Calculated properties

A Mn-for-Ni substitution (Mn_Ni) in barium nickel oxide Ba3NiO4 (R-3c, no. 167) (site fraction 1/4) was studied in r2SCAN meta-GGA, where its net μ_spin per cell equals 11 μB. Within r2SCAN meta-GGA, a Pd-for-Nb substitution (Pd_Nb) in fergusonite YNbO4 (site fraction 1/8) is found to have a net μ_spin per cell of 1 μB and a max. atomic spin moment ms of 0.313 μB.